Simulation summary

Within r2SCAN+rVV10, Rh4Zn3As in Im-3m is found to have a shear modulus of 88 GPa and a Young's modulus of 231 GPa. Within G0W0 with spin-orbit coupling, orthorhombic Bi2SiO5 in Cmc21 is found to have a computed band gap of 4.1 eV. Within r2SCAN, the (301) facet of As2 Ca1 Ni4 in P42/mnm (NM calculation) is found to have a surface energy of 1.3 J/m². S2 Ti5 in C2/c was studied in r2SCAN, where its volume equals 15 Å³ per atom. Al2 Mg1 N4 Si1 in I-42m was studied in r2SCAN, where its formation energy equals -1.5 eV per atom. The (105) facet of Co3 Fe2 in I4/mmm was studied in r2SCAN, where its work function equals 4.9 eV. Within r2SCAN+DMFT at 600 K with a fixed double counting, paramagnetic, C4 Nb2 Ti3 in C2/m is found to have a paramagnet's gap by DMFT of 0.0 eV, a mass enhancement by DMFT of 1.08, an electronic heat capacity coefficient γ by DMFT, per formula unit of 6.7 mJ/(mol K²), a largest instantaneous local moment along one axis by DMFT of 1.66 μB and a paramagnet's largest lasting local moment along one axis by DMFT of 0.06 μB. Pd16S7 in I-43m was studied in r2SCAN, where its magnetic moment equals 0.0 μB per atom. The (101) facet of Fe5 Ga2 Si1 in I4/mmm was studied in r2SCAN, where its surface energy equals 1.8 J/m². Within r2SCAN, Cs2AgAlF6 in R-3m is found to have a density of 4.92 g/cm³, an energy above competing phases of -20 meV/atom and a cohesive energy of 4.37 eV/atom. The (010) facet of Al1 Ca5 K1 Mg5 O36 Si12 in C2 was studied in r2SCAN, where its surface energy equals 1.1 J/m². Ba1 Li1 N1 in Pnma was studied in r2SCAN, where its volume equals 19 Å³ per atom. stannite Cu2ZnSiTe4 in I-42m was studied in HSE06, with r2SCAN's spin-orbit correction, where its computed band gap in the cell equals 0.86 eV. As measured, it has a band gap of 1.47 eV (tetragonal). Bi5 K1 S8 in Cm was studied in HSE06, where its computed least direct gap equals 1.80 eV and its density equals 5.26 g/cm³. Within r2SCAN, Ca1 N2 Zr1 in I41/amd is found to have a computed band gap of 0.4 eV. Within DD-RSH-CAM, cubic KAlO2 is found to have a computed band gap of 7.2 eV.